formula; space group; system; theory; remark; result
SnAu2Na3; No. 227; -; DFT (r2SCAN); -; V/N 23.6 Å^3/atom
Hf7TaP16O56; No. 1; -; DFT (r2SCAN); the magnetic order is undecided; net magnetization 0.01 μB/atom
In2Bi2Se5; No. 156; -; r²SCAN+rVV10; -; V/N 29.4 Å^3/atom
ZnCdMg2O4; No. 121; Va_{O}^{×} center, O-rich; DFT (r2SCAN); -; formation energy 4.41 eV
Ag8Zn4MnSc3F28; Pm; -; r²SCANh; the magnetic order is undecided; "maximum local moment m_max 3.29 Bohr magnetons; Js 0.08 T"
AuCu72Si23; No. 187; -; DFT (r2SCAN); -; "mass per unit volume 8.01 g/cm^3; E_hull (compound itself excluded from the hull) 26 meV atom⁻¹; cohesive energy 4.13 eV atom⁻¹; N(EF) 0.27 per eV per atom"
(110)-oriented Zr4CN surface; No. 74; -; DFT (r2SCAN); on (110), next to Zr; "H2 dissociation barrier relative to the adsorbed molecule at the r2SCAN level 0.12 eV; r2SCAN saddle-point energy for H2 dissociation -0.11 eV; r2SCAN dissociative adsorption energy of H2 (adjacent fragments) -1.82 eV"
Ga41Mo8; No. 148; N_{i} center; DFT (r2SCAN); -; "E_bind (single N interstitial) 0.00 eV; relaxation volume of one N interstitial 13.3 Å³; ΔM_tot of the cell on adding one N atom 0.00 Bohr magnetons"
MoMg15Si16O48; No. 8; -; DFT (r2SCAN); -; V/N 8.5 Å^3/atom
CuAg2NaTe2; No. 12; -; DFT (r2SCAN); -; "mass per unit volume 6.18 g/cm^3; E_hull (compound itself excluded from the hull) 34 meV atom⁻¹; cohesive energy 2.88 eV atom⁻¹"
Fe5Ga2Si; I4/mmm; (114) surface; DFT (r2SCAN); -; specific surface energy 1.51 J/m^2
CuCdAlS3; Cm; -; an optimally tuned hybrid with spin-orbit coupling; -; computed band-gap energy 2.36 eV
(103)-oriented LiSr3Zr4As8O32 surface; No. 1; -; DFT (r2SCAN); perhaps lowered by a distortion; specific surface energy 0.62 J/m^2
HgCd4Se5; P3m1; -; r²SCAN+rVV10; -; "mass per unit volume 6.08 g/cm^3; E_hull (compound itself excluded from the hull) 7 meV atom⁻¹; cohesive energy 2.58 eV atom⁻¹"
TmPtCuSi2; P4/nmm; -; DFT (r2SCAN); -; formation energy from the elements -0.88 eV atom⁻¹
Co3Sc2Si; No. 194; no spin; r²SCAN+rVV10; -; "mass per unit volume 6.19 g/cm^3; cohesive energy 5.19 eV atom⁻¹; N(EF) 0.719 per eV per atom"